Calculated properties

At the hybrid DFT (HSE06) level, C49-TiSi₂(021)/Si(110):N_Si, interface site (1.19 x 10^14 cm^-2) (remark: another sort of site lies lower; a lone dopant may differ; an idealized interface; the same calculation in r2SCAN failed its lab check) shows a change in n-type Schottky barrier height (doped − undoped) of -0.17 eV.

According to DFT (r2SCAN), Cl interstitial at the TiN/Si interface with TiN(001) ∥ Si(001) (0.67 x 10^14 cm^-2) (remark: the Fermi level reaches a band edge; an idealized interface; this method failed its lab check) has a change in n-type Schottky barrier height (doped − undoped) of 0.13 eV.

According to hybrid DFT (HSE06), nitrogen replacing silicon at the interface between MoSi₂(001) and Si(110) (1.59 x 10^14 cm^-2) (remark: another sort of site lies lower; a lone dopant may differ; an idealized interface; the same calculation in r2SCAN failed its lab check) has a change in n-type Schottky barrier height (doped − undoped) of 0.09 eV.

According to DFT (r2SCAN), Ge-for-Si substitution at the Al/Si interface, Al(001) on Si(001) (1.69 x 10^14 cm^-2) (remark: an idealized interface; this method failed its lab check) has a change in n-type Schottky barrier height (doped − undoped) of -0.01 eV.